beta-NaFeO2-type MgN2Sn by the RPA on a reaction (on r2SCAN's orbitals) → RPA energy released on O2 uptake 8.20 eV per molecule
Bi2TeS2 in R3m by the RPA on a reaction (on r2SCAN's orbitals) → RPA energy released on O2 uptake 3.97 eV per molecule
monoclinic BeCuGaSe3 in Cm by the RPA on a reaction (on r2SCAN's orbitals) → RPA energy released on O2 uptake 8.33 eV per molecule
orthorhombic CdP2 in Pna2_1 by the RPA on a reaction (on r2SCAN's orbitals) → RPA energy released on O2 uptake 6.40 eV per molecule
tetragonal GaTe2Tl in I4/mcm by the RPA on a reaction (on r2SCAN's orbitals) → RPA energy released on O2 uptake 5.44 eV per molecule
monoclinic AlGaTe3 in Cc by the RPA on a reaction (on r2SCAN's orbitals, with some energies from r2SCAN+rVV10) (remark: with the correction of another form of a product) → RPA energy released on O2 uptake 9.34 eV per molecule
orthorhombic GaInS2Se in Cmc2_1 by the RPA on a reaction (on r2SCAN's orbitals, with some energies from r2SCAN+rVV10) (remark: with the correction of another form of a product) → RPA energy released on O2 uptake 4.55 eV per molecule